crystal & space group & system & functional & remark & result \\
\hline
ZnSr₃N & R-3m, No. 166 & - & DFT-r2SCAN & - & unit cell dimension a 7.401 Å; c 9.075 Å \\
PdTi₂N & R-3m, No. 166 & - & DFT-r2SCAN & - & unit cell dimension a 2.957 Å; c 20.11 Å \\
MnCa₂SbO₆ & P2₁/m, No. 11 & Cd substitutional on Mn, 1/4 substitution & DFT-r2SCAN & not the ground state & unit cell dimension a 5.447 Å; b lattice parameter 7.762 Å; c 5.615 Å; average distance from the dopant site to its 4 nearest neighbors 2.204 Å; per-atom volume change ΔV/V0 1.061 % \\
ordered TiTa₀.₅Nb₀.₅Al₆ & P4/mmm, No. 123 & Hg substitutional on Al (next to 8 Al and 4 Nb), doped with 4.17% mercury & DFT-r2SCAN & - & unit cell dimension a 3.852 Å; c 17.20 Å; average distance from the dopant site to its 12 nearest neighbors 2.857 Å; per-atom volume change ΔV/V0 1.749 % \\
Nb6PtAl & Pm-3 & Zn substituting for Al, 1 in 4 & DFT-r2SCAN & - & unit cell dimension a 5.172 Å; average distance from the dopant site to its 12 nearest neighbors 2.924 Å; per-atom volume change ΔV/V0 -0.161 % \\
ZnCoZr & P31m, No. 157 & Ru substitutional on Co (9-fold site), 1/9 substitution & DFT-r2SCAN & - & unit cell dimension a 6.879 Å; c 3.371 Å; average distance from the dopant site to its 9 nearest neighbors 2.701 Å; per-atom volume change ΔV/V0 1.204 % \\
In₂MgSe₄ & P-42m, No. 111 & Br substitutional on Se, 1/16 substitution & DFT-r2SCAN & - & unit cell dimension a 5.906 Å; c 5.892 Å; average distance from the dopant site to its 3 nearest neighbors 2.785 Å; per-atom volume change ΔV/V0 2.238 % \\
PtRb₂Te₂ & C2/m, No. 12 & - & DFT-r2SCAN & - & unit cell dimension a 9.107 Å; b lattice parameter 10.77 Å; c 4.019 Å \\
GaAl2Te3 & C2/m & - & r2SCAN+D3(BJ) & - & unit cell dimension a 17.98 Å; b lattice parameter 4.084 Å; c 10.67 Å \\
Sc9ZrIn2 & P4/mmm & Hf substituting for Sc (site 2 of 4), 11.1% Hf & DFT-r2SCAN & - & unit cell dimension a 4.514 Å; c 13.72 Å; average distance from the dopant site to its 12 nearest neighbors 3.165 Å; per-atom volume change ΔV/V0 -1.154 % \\
ScCuSe2 & P2/m & Br substituting for Se (next to 2 Cu and 3 Sc), 25% Br & DFT-PBEsol & - & unit cell dimension a 7.005 Å; b lattice parameter 3.832 Å; c 6.626 Å; average distance from the dopant site to its 5 nearest neighbors 2.947 Å; per-atom volume change ΔV/V0 5.384 % \\
TiTaO4 & - & (010) film, about 11 Å thick (on the ordered crystal's own axes) & DFT-PBEsol & - & unit cell dimension a 4.670 Å; b lattice parameter 5.023 Å; ⟨dNN⟩ 1.913 Å; thickness between the outermost atoms 9.961 Å \\
PdPtFe₆ & P4/mmm, No. 123 & - & DFT-PBEsol & - & unit cell dimension a 3.671 Å; c 7.356 Å \\
ZnHg₂Mg₃Te₆ & P3m1, No. 156 & Se substitutional on Te (next to 4 Hg), 1/18 substitution & DFT-r2SCAN & - & unit cell dimension a 4.540 Å; c 22.27 Å; average distance from the dopant site to its 4 nearest neighbors 2.697 Å; per-atom volume change ΔV/V0 -1.024 % \\
lenaite (FeAgS₂) & - & Pb substitutional on Ag, 1/16 substitution & DFT-r2SCAN & - & unit cell dimension a 5.678 Å; c 10.42 Å; average distance from the dopant site to its 4 nearest neighbors 2.784 Å; per-atom volume change ΔV/V0 1.094 % \\
AlLiP₂S₆ & - & Te substitutional on P in a sheet, 1/8 substitution & DFT-PBEsol & - & unit cell dimension a 6.810 Å; b lattice parameter 10.45 Å; thickness between the outermost atoms 3.266 Å; average distance from the dopant site to its 4 nearest neighbors 2.466 Å; change in the in-plane area per atom 2.473 % \\
CuRbF₃ & Cmmm, No. 65 & Ba substitutional on Rb, 1/6 substitution & DFT-r2SCAN & - & unit cell dimension a 8.186 Å; b lattice parameter 8.193 Å; c 4.092 Å; average distance from the dopant site to its 12 nearest neighbors 2.816 Å; per-atom volume change ΔV/V0 -1.732 % \\
IrCrTi₂ & P4/mmm, No. 123 & - & DFT-r2SCAN & - & unit cell dimension a 4.338 Å; c 3.022 Å \\
W₂Nb₂Ti₃N₇ & P3m1, No. 156 & Hf substitutional on W (site 2 of 2), doped with 25% hafnium & DFT-r2SCAN & - & unit cell dimension a 2.908 Å; c 19.64 Å; average distance from the dopant site to its 6 nearest neighbors 2.248 Å; per-atom volume change ΔV/V0 1.191 % \\
ordered In₀.₅Al₀.₅P₀.₇₅As₀.₂₅ & R3m, No. 160 & Ge substitutional on As (next to 3 Al and 1 In), 1/6 substitution & DFT-r2SCAN & - & unit cell dimension a 4.049 Å; c 80.03 Å; average distance from the dopant site to its 4 nearest neighbors 2.492 Å; per-atom volume change ΔV/V0 0.106 % \\
Ti2Mo2S7Te & P3m1 & - & r2SCAN+D3(BJ) & - & unit cell dimension a 3.254 Å; c 25.14 Å \\
AlCu₂ & Cmcm, No. 63 & - & DFT-r2SCAN & - & unit cell dimension a 7.990 Å; b lattice parameter 4.362 Å; c 4.239 Å; mass density 6.927 g cm⁻³; ⟨dNN⟩ 2.525 Å; minimum distance between any two atoms 2.525 Å \\
Cu₂MgBa & R-3m, No. 166 & Ga substitutional on Mg, 1/8 substitution & DFT-r2SCAN & - & unit cell dimension a 4.501 Å; c 16.80 Å; average distance from the dopant site to its 6 nearest neighbors 2.525 Å; per-atom volume change ΔV/V0 -1.105 % \\
berndtite (SnS₂) & P-3m1, No. 164 & Be substitutional on Sn, 1/9 substitution & r2SCAN+D3(BJ) & - & unit cell dimension a 3.651 Å; c 5.666 Å; average distance from the dopant site to its 6 nearest neighbors 2.404 Å; per-atom volume change ΔV/V0 -5.241 % \\